Simulation summary

monoclinic Ca3Ga2O6 [P21], gap: HSE06, wavelength: 205, thickness: 500; r2SCAN; theoretical Kane energy E_P of the lowest direct interband transition 0.00 eV
monoclinic Na2NpSe3 [C2/m], gap: HSE06, wavelength: 248, thickness: 500; r2SCAN+rVV10; theoretical Kane energy E_P of the lowest direct interband transition 0.00 eV
orthorhombic CrLaOTe2 [Pnma]; r2SCAN; theoretical Kane energy E_P of the lowest direct interband transition 0.00 eV
Ni2GeO4 [Fd-3m]; r2SCAN+U; theoretical Kane energy E_P of the lowest direct interband transition 0.00 eV; theoretical absorption onset relative to the band gap 0.94 eV; birefringence value (Δn) at λ = 589 nm 0.009; refractive index at 589 nm 2.14
cubic potassium hexafluorogallate [Fm-3m]; r2SCAN; theoretical Kane energy E_P of the lowest direct interband transition 0.00 eV
stibioclaudetite (AsO3Sb) [P21/c]; r2SCAN; theoretical Kane energy E_P of the lowest direct interband transition 0.46 eV
chalcostibite copper antimony disulfide [Pnma], gap: G0W0, wavelength: 589, thickness: 30; r2SCAN+rVV10; theoretical Kane energy E_P of the lowest direct interband transition 0.14 eV
rhombohedral Br6Li2Mo [R-3]; r2SCAN+U+rVV10; theoretical Kane energy E_P of the lowest direct interband transition 0.37 eV; theoretical absorption onset relative to the band gap 0.25 eV
cubic potassium magnesium hydride [Pm-3m]; r2SCAN; theoretical Kane energy E_P of the lowest direct interband transition 9.69 eV
Bi14MoO24 [P1], gap: HSE06, wavelength: 589, thickness: 500; r2SCAN; theoretical Kane energy E_P of the lowest direct interband transition 0.03 eV
NiTeO4 [P21/c]; r2SCAN+U; theoretical Kane energy E_P of the lowest direct interband transition 0.00 eV; theoretical absorption onset relative to the band gap 0.63 eV; birefringence value (Δn) at λ = 589 nm 0.068; refractive index at 589 nm 2.31
orthorhombic Cu2S3Si [Cmc21], gap: G0W0, wavelength: 248, thickness: 500; r2SCAN; theoretical Kane energy E_P of the lowest direct interband transition 0.11 eV
Mn2In2O7 [Fd-3m]; r2SCAN+rVV10; theoretical Kane energy E_P of the lowest direct interband transition 0.78 eV
orthorhombic ClO3SbTe [Pnma]; r2SCAN+rVV10; theoretical Kane energy E_P of the lowest direct interband transition 0.08 eV; theoretical absorption onset relative to the band gap 0.18 eV
TeO2 [P212121]; r2SCAN+rVV10; theoretical Kane energy E_P of the lowest direct interband transition 1.08 eV; theoretical absorption onset relative to the band gap 0.12 eV
SrV2O5 [Pmmn], gap: HSE06, wavelength: 319, thickness: 500; r2SCAN+U; theoretical Kane energy E_P of the lowest direct interband transition 0.00 eV
BeSnP2 [I-42d]; r2SCAN; theoretical Kane energy E_P of the lowest direct interband transition 0.00 eV
CuMnInSe3 [Cm]; r2SCAN+rVV10; theoretical Kane energy E_P of the lowest direct interband transition 0.95 eV
orthorhombic Cd3O4Sr [Cmmm], gap: G0W0, wavelength: 589, thickness: 500; r2SCAN; theoretical Kane energy E_P of the lowest direct interband transition 0.00 eV
cubic AgF6Rb2Sc [Fm-3m], gap: HSE06, wavelength: 193, thickness: 500; r2SCAN; theoretical Kane energy E_P of the lowest direct interband transition 0.00 eV
monoclinic HgSe3Zn2 [Cc]; r2SCAN; theoretical Kane energy E_P of the lowest direct interband transition 6.97 eV
tetragonal MgMnTe2 [P-4m2], gap: HSE06, wavelength: 589, thickness: 200; r2SCAN; theoretical Kane energy E_P of the lowest direct interband transition 0.01 eV
rhombohedral InKO2 [R-3m]; r2SCAN; theoretical Kane energy E_P of the lowest direct interband transition 0.00 eV
orthorhombic NbO6Sr2Tm [Imm2], gap: G0W0, wavelength: 193, thickness: 500; r2SCAN (remark: 4f levels left out); theoretical Kane energy E_P of the lowest direct interband transition 0.01 eV
melilite-type Ge2O7Sr2Zn; r2SCAN; theoretical Kane energy E_P of the lowest direct interband transition 3.00 eV
Ag2HgSiO4 [Fmm2]; r2SCAN+rVV10; theoretical Kane energy E_P of the lowest direct interband transition 0.30 eV
orthorhombic O5SrTi2 [Cmcm], gap: HSE06, wavelength: 589, thickness: 500; r2SCAN; theoretical Kane energy E_P of the lowest direct interband transition 0.00 eV
lanthanum hafnate pyrochlore, gap: HSE06, wavelength: 589, thickness: 500; r2SCAN; theoretical Kane energy E_P of the lowest direct interband transition 0.03 eV
La2Sn2O7 [Fd-3m], gap: HSE06, wavelength: 589, thickness: 500; r2SCAN; theoretical Kane energy E_P of the lowest direct interband transition 0.00 eV
Rb2SbF5 [Cmcm], gap: HSE06, wavelength: 589, thickness: 500; r2SCAN; theoretical Kane energy E_P of the lowest direct interband transition 0.04 eV
Mg2RuH6 [Fm-3m]; r2SCAN; theoretical Kane energy E_P of the lowest direct interband transition 0.00 eV
orthorhombic ScSrTe4Y [Pnma]; r2SCAN; theoretical Kane energy E_P of the lowest direct interband transition 0.00 eV